DFT results

## Mg5Sn2 (No. 63)
r2SCAN results
width of the photon-energy range with hyperbolic dispersion: 0.00 eV
interband ε2 averaged over 800–2500 nm: 29

## Y4PdPt2 (No. 166)
r2SCAN results
width of the photon-energy range with hyperbolic dispersion: 0.00 eV
interband ε2 averaged over 800–2500 nm: 32

## Sc2CuZn (No. 123)
r2SCAN results
width of the photon-energy range with hyperbolic dispersion: 0.00 eV
interband ε2 averaged over 800–2500 nm: 19

## RuRh5Pd2 (No. 139)
r2SCAN results
width of the photon-energy range with hyperbolic dispersion: 0.00 eV
interband ε2 averaged over 800–2500 nm: 111